First-principles data

gas-phase reaction Zr(nPr)(OMe)3 → Zr(OMe)3 + nPr by a collision-limit estimate on r2SCAN-D4//PBE0-D3(BJ) (remark: not checked against measurements) -> log10 of an upper bound on the high-pressure rate constant in s⁻¹ (400 °C) 0.3
gas-phase reaction Hf(iBu)(OMe)3 → Hf(OMe)3 + iBu by a collision-limit estimate on r2SCAN-D4//PBE0-D3(BJ) (remark: not checked against measurements) -> log10 of an upper bound on the high-pressure rate constant in s⁻¹ (200 °C) -10.1, log10 of an upper bound on the high-pressure rate constant in s⁻¹ (300 °C) -4.6, log10 of an upper bound on the high-pressure rate constant in s⁻¹ (400 °C) -0.8
gas-phase reaction Ta(GeH3)Cl4 → TaCl4 + GeH3 by a collision-limit estimate on PBE0-D3(BJ) (remark: not checked against measurements) -> log10 of an upper bound on the high-pressure rate constant in s⁻¹ (200 °C) -1.1, log10 of an upper bound on the high-pressure rate constant in s⁻¹ (300 °C) 2.2
the gas-phase reaction NbCl5(PH3) → NbCl5 + PH3 by a collision-limit estimate on r2SCAN-D4//PBE0-D3(BJ) (remark: not checked against measurements) -> log10 of an upper bound on the high-pressure rate constant in s⁻¹ (200 °C) 11.4, log10 of an upper bound on the high-pressure rate constant in s⁻¹ (300 °C) 12.4
gas-phase reaction Hf(NEtMe)(OMe)3 → Hf(OMe)3 + NEtMe by a collision-limit estimate on r2SCAN-D4//PBE0-D3(BJ) (remark: not checked against measurements) -> log10 of an upper bound on the high-pressure rate constant in s⁻¹ (200 °C) -18.1, log10 of an upper bound on the high-pressure rate constant in s⁻¹ (300 °C) -11.4, log10 of an upper bound on the high-pressure rate constant in s⁻¹ (400 °C) -6.6
gas-phase reaction Rh(tfac)3 → Rh(tfac)2 + tfac, tfac: trifluoroacetylacetonato by a collision-limit estimate on ωB97M(2)//PBE0-D3(BJ) (remark: not checked against measurements) -> log10 of an upper bound on the high-pressure rate constant in s⁻¹ (400 °C) -2.8
gas-phase reaction MgCp(OMe) → MgCp + OMe by a collision-limit estimate on ωB97M(2)//PBE0-D3(BJ) (remark: not checked against measurements) -> log10 of an upper bound on the high-pressure rate constant in s⁻¹ (200 °C) -24.5, log10 of an upper bound on the high-pressure rate constant in s⁻¹ (300 °C) -17.1, log10 of an upper bound on the high-pressure rate constant in s⁻¹ (400 °C) -11.9
gas-phase reaction TiCl3(OAc) → TiCl3 + OAc by a collision-limit estimate on CCSD(T)//PBE0-D3(BJ) (remark: not checked against measurements; the program warned about an electronic state) -> log10 of an upper bound on the high-pressure rate constant in s⁻¹ (200 °C) -25.6, log10 of an upper bound on the high-pressure rate constant in s⁻¹ (300 °C) -17.8, log10 of an upper bound on the high-pressure rate constant in s⁻¹ (400 °C) -12.3
gas-phase reaction NbF5(PH3) → NbF5 + PH3 by a collision-limit estimate on PBE0-D3(BJ) (remark: not checked against measurements) -> log10 of an upper bound on the high-pressure rate constant in s⁻¹ (200 °C) 11.5, log10 of an upper bound on the high-pressure rate constant in s⁻¹ (300 °C) 12.4, log10 of an upper bound on the high-pressure rate constant in s⁻¹ (400 °C) 13.0
gas-phase reaction Y(C5Me5)3 → Y(C5Me5)2 + C5Me5 by a collision-limit estimate on r2SCAN-D4//PBE0-D3(BJ) (remark: not checked against measurements) -> log10 of an upper bound on the high-pressure rate constant in s⁻¹ (200 °C) 2.0
the gas-phase reaction SiH3Ph → SiH3 + Ph by a collision-limit estimate on CCSD(T)//PBE0-D3(BJ) (remark: not checked against measurements) -> log10 of an upper bound on the high-pressure rate constant in s⁻¹ (200 °C) -26.3, log10 of an upper bound on the high-pressure rate constant in s⁻¹ (300 °C) -18.6, log10 of an upper bound on the high-pressure rate constant in s⁻¹ (400 °C) -13.1
gas-phase reaction [AlCl2(OAc)]2 → 2 AlCl2(OAc) by a collision-limit estimate on ωB97M(2)//PBE0-D3(BJ) (remark: not checked against measurements) -> log10 of an upper bound on the high-pressure rate constant in s⁻¹ (200 °C) 3.6, log10 of an upper bound on the high-pressure rate constant in s⁻¹ (300 °C) 6.3, log10 of an upper bound on the high-pressure rate constant in s⁻¹ (400 °C) 8.3
gas-phase reaction LaCp2(SiH3) → LaCp2 + SiH3 by a collision-limit estimate on CCSD(T)//PBE0-D3(BJ) (remark: not checked against measurements; a large T1 diagnostic) -> log10 of an upper bound on the high-pressure rate constant in s⁻¹ (200 °C) -10.5, log10 of an upper bound on the high-pressure rate constant in s⁻¹ (300 °C) -5.5, log10 of an upper bound on the high-pressure rate constant in s⁻¹ (400 °C) -1.9
gas-phase reaction [Y(SiH3)3]2 → 2 Y(SiH3)3 by a collision-limit estimate on CCSD(T)//PBE0-D3(BJ) (remark: not checked against measurements) -> log10 of an upper bound on the high-pressure rate constant in s⁻¹ (200 °C) -17.3, log10 of an upper bound on the high-pressure rate constant in s⁻¹ (300 °C) -10.4, log10 of an upper bound on the high-pressure rate constant in s⁻¹ (400 °C) -5.6